Simulation summary

| formula | symmetry | case | method | remark | result |
|---|---|---|---|---|---|
| CaTi2WO8 | C2/m, monoclinic | - | HSE06 hybrid DFT | - | V/N 12.3 A^3/atom |
| LiSrSb | P4/nmm, tetragonal | - | DFT (PBEsol) | - | B_0 36 GPa |
| ZnAl2SnO6 | R3 | neutral Zn-on-Al antisite (site 2 of 2), 40-atom cell, from the pure elements | r2SCAN+D3(BJ)-ATM | - | energy of formation 6.31 eV |
| Ba3Mg2As4(0 1 0) | C2/m, monoclinic | film thickness 6.8 Å | HSE06 hybrid DFT | doubtful: the gap is so narrow that the bands may be crossed or inverted | computed energy gap 0.10 eV |
| Hg3SeTe2 | Imm2, orthorhombic | Bi atom occupying a Te lattice site (Bi(Te)), 1/10 substitution | r2SCAN meta-GGA | - | cell length a 4.547 angstrom; b-axis lattice constant 13.70 angstrom; unit cell dimension c 6.464 angstrom; mean distance between the dopant and its 4 nearest neighbours 2.813 angstrom; relative change in volume per atom 0.357 % |
| SrSnO3 | Imma, orthorhombic | Ba atom occupying a Sr lattice site (Ba(Sr)), 1/6 substitution | HSE06 hybrid DFT | doubtful: it includes the strain energy of another functional's geometry | substitution energy 0.17 eV |
| La3Ga3Al | P-1, triclinic | neutral missing Al atom (V(Al)), supercell size: 28 atoms, reference: pure elements | PET-OMat-S (machine-learned potential) | - | energy of formation 1.65 eV |
| SnPtGe | F-43m, cubic | - | r2SCAN+SOC | - | density of states N(E) averaged over approximately E_F ± 0.2 eV 0.337 states/eV per atom; mean Fermi velocity ⟨v_F⟩ 7.827 10⁵ m/s |
| HfZr4C4N | I4/mmm, tetragonal | - | HSE06 hybrid DFT | - | density of states N(E) averaged over approximately E_F ± 0.2 eV 0.123 states/eV per atom |
| Ba2CaAu | P4/mmm, tetragonal | neutral missing Au atom (V(Au)), cell size N_atoms = 32 | HISS | - | density of states N(E) averaged over approximately E_F ± 0.4 eV 0.899 states/eV per atom |
| Ni7As2Te | I4/mmm, tetragonal | - | PET-OMat-S (machine-learned potential) | - | B_0 148 GPa |
| Ir4CuAl5(1 1 0) | P4/mmm, tetragonal | film thickness 8.4 Å | vdW-DF-C09 | - | density of states N(E) averaged over approximately E_F ± 0.2 eV 0.399 states/eV per atom |
| ScAl5N6 | P31m, trigonal | neutral O at an interstitial site (O(i)), supercell size: 36 atoms, reference: pure elements | MACE-MPA-0+D3(BJ) (machine-learned potential) | - | energy of formation 0.73 eV |
| Ti2RuSi2 | - | (100) film, about 9 Å thick (on the ordered crystal's own axes), with Ta for the outermost Ti | HISS | - | density of states N(E) averaged over approximately E_F ± 0.2 eV 0.309 states/eV per atom |
| SrPdTe | P-6m2 | neutral Sr vacancy (site 1 of 2), 36-atom cell | HSE06 hybrid DFT | - | density of states N(E) averaged over approximately E_F ± 0.4 eV 0.142 states/eV per atom |
| InAl4AsSb4(11-20) | R3m, rhombohedral | film thickness 8.7 Å | DFT-LDA | - | EA 4.20 eV |
| Ir5Rh | Amm2 | (110) surface, 5.8 Å film | r2SCAN meta-GGA | - | density of states N(E) averaged over approximately E_F ± 0.2 eV 1.112 states/eV per atom |
| ordered Mg0.875Zn0.125O | Cm, monoclinic | neutral missing O atom (V(O)) (site 2 of 8), supercell size: 32 atoms, reference: pure elements | BEEF-vdW | - | energy of formation 5.57 eV |
| SrCu3 | C2/m, monoclinic | neutral N at an interstitial site (N(i)), cell size N_atoms = 36 | HSE06 hybrid DFT | - | density of states N(E) averaged over approximately E_F ± 0.4 eV 0.337 states/eV per atom |
| Pd2Au2Cu(1 1 0) | C2/m, monoclinic | film thickness 3.5 Å | r2SCAN meta-GGA | - | E_surf 1.51 J m⁻² |
| Pd2Sn | Pnma, orthorhombic | - | r2SCAN meta-GGA | - | density of states N(E) averaged over approximately E_F ± 0.4 eV 0.335 states/eV per atom |
| CaZn2GaSi | I-4m2 | (100) surface, 8.0 Å film | mBEEF | doubtful: it includes the strain energy of another functional's geometry | E_surf 0.79 J m⁻² |
| Sr2GeO4 | Fddd, orthorhombic | - | DFT (PBEsol) | - | formation energy from the elements -2.59 eV atom⁻¹ |
| RhPd4Zn5 | P4/mmm, tetragonal | - | r2SCAN meta-GGA | - | formation energy from the elements -0.58 eV atom⁻¹ |